Simulation summary

We ran r2SCAN on the monoclinic Ca3Al2Ge4(110) surface in C2/m (3.8 Å slab) and found that its ionization potential is 3.3 eV.
When orthorhombic Sc3Ni4Ge2Si2 in Immm is calculated with HSE06 (remark: doubtful: it includes the strain energy of another functional's geometry), the ΔEf is -0.9 eV per atom.